Calculated properties

We ran TM on Sr4CaTe5 (R-3m) (on the lattice of Ba4CaTe5) and found that its conduction-band effective mass is 0.40 m_e.

When C4H20Cl6Ir2O6 (P-1, No. 2) (at 4 GPa) is calculated with r2SCAN+D3(BJ) (remark: doubtful), the conduction-band effective mass is 2.60 m_e.

When Pb2AuCuS2F2 (P-4m2) is calculated with r2SCAN, the conduction-band effective mass is 0.40 m_e.

When PbSb2O6 (P-31m) (at 7.5 GPa) is calculated with LDA, the conduction-band effective mass is 0.46 m_e.